At the r2SCAN-D4//ωB97X-D3(BJ) level, the electron-induced heterolytic cleavage CoI(CO) → Co(CO)⁺ + I⁻ in the gas phase (remark: not checked against measurements) shows a thermochemical threshold energy at 0 K of 7.74 eV.